crystal & case & method & remark & Si-C Wiberg bond order (bond to the leaving group) & intrinsic atomic orbital charge on the central Si [e] & intrinsic atomic orbital charge on the leaving C [e] \\
\hline
the third transition state in the aqueous oxidation of the Si-C bond of Si(OH)F2-CH2SiH3 (a cluster model of SiC or SiCO) by H2O2 with F⁻ & 3 further explicit waters, etchant at 1 mol/L, its parts already together, multistep oxidation; at this point: C-O forms, Si-C breaks, O-O breaks and H transfer & ωB97M-V/SMD//B3LYP-D4 & probably too high, as this functional overestimates saddles with a long O-O bond & 0.51 & 1.87 & -1.02 \\